DFT results

Q: What does HSE06 give for Rb2SiOS2 (C2/m)?
A: The calculated band gap is 4.58 eV.

Task: estimate the HSE06 result for Au₃La (P6₃/mmc).
Answer: calculated band gap 0.00 eV